1. KCuMoS4 in P4/n: r2SCAN meta-GGA cell volume per atom 26.0 Å^3/atom
2. Th3Bi4 in I-43d: r²SCAN+rVV10 mass density 11.45 g/cm3, decomposition energy ΔE_d (compound minus competing phases) -98 meV/atom, cohesive energy E_c 4.99 eV atom⁻¹
3. gold trifluoride in P6122: r²SCAN+rVV10 cell volume per atom 14.8 Å^3/atom
4. K2Cu8S7 in P3m1: r2SCAN meta-GGA cell volume per atom 17.9 Å^3/atom